Calculated properties

| Compound | Space group | Method | Result |
|---|---|---|---|
| Al2 C3 V5 | R-3m | r²SCAN+DMFT at 600 K with a fixed double counting, paramagnetic | Eg (DMFT, paramagnetic) 0.0 eV; DMFT mass enhancement 1.19; γ per formula unit (DMFT) 14.1 mJ/(mol K²); maximum instantaneous local moment along a single axis (DMFT) 1.77 Bohr magnetons; largest PM-state long-lived site magnetic moment along one axis calculated with DMFT 0.12 Bohr magnetons |
| Cu2 O14 Sr9 Zn4 | C2/m | derived from DFT (r²SCAN) | r2SCAN mean-field band gap underlying one-shot GW 2.33 eV |